compound	space group	method	dE_g/d ln V of the lowest direct gap (HSE06) [eV]
Cs4Cd2TeSe3	Cm	HSE06 under pressure (with r2SCAN+rVV10's cells and pressures)	-3.22
Cs34Sr7S24 (cesium strontium sulfide)	P1, no. 1	HSE06 under pressure (with r2SCAN's cells and pressures)	-2.04
CsAgBr2 (cesium silver bromide)	Cmcm, no. 63	HSE06 under pressure (with r2SCAN+rVV10's cells and pressures)	-1.46
Ba4NI4F	Pban, no. 50	HSE06 under pressure (with r2SCAN+rVV10's cells and pressures)	3.81
RbTlSe2 (rubidium thallium selenide)	I4/mcm, no. 140	HSE06 under pressure (with r2SCAN's cells and pressures)	-0.67
Rb2NaLiTe2 (rubidium sodium lithium telluride)	P-4m2, no. 115	HSE06 under pressure (with r2SCAN+rVV10's cells and pressures)	-3.64
Rb5S2Cl	P21/c, no. 14	HSE06 under pressure (with r2SCAN+rVV10's cells and pressures)	-1.61
Pb2Hg4CdF10 (lead mercury cadmium fluoride)	I4/mmm, no. 139	HSE06 under pressure (with r2SCAN's cells and pressures)	0.85
KTlSe2	I4/mcm	HSE06 under pressure (with r2SCAN's cells and pressures)	-0.90
Cs2Rb2BeP2 (cesium rubidium beryllium phosphide)	R-3m, no. 166	HSE06 under pressure (with r2SCAN+rVV10's cells and pressures)	-4.40
Rb2SrS2 (rubidium strontium sulfide)	Ibam, no. 72	HSE06 under pressure (with r2SCAN's cells and pressures)	-3.15
Cs2TlNbTe4 (cesium thallium niobium telluride)	I-42m, no. 121	HSE06 under pressure (with r2SCAN+rVV10's cells and pressures)	0.15
Tl6PbI10	P-31c	HSE06 under pressure (with r2SCAN+rVV10's cells and pressures)	3.51
Cs2SnO3	Cmcm	HSE06 under pressure (with r2SCAN+rVV10's cells and pressures)	-4.47
TlTcO4 (thallium technetium oxide)	I41/a, no. 88	HSE06 under pressure (with r2SCAN's cells and pressures)	7.08
CsAu3S2 (cesium gold sulfide)	P-3m1, no. 164	HSE06 under pressure (with r2SCAN's cells and pressures)	4.12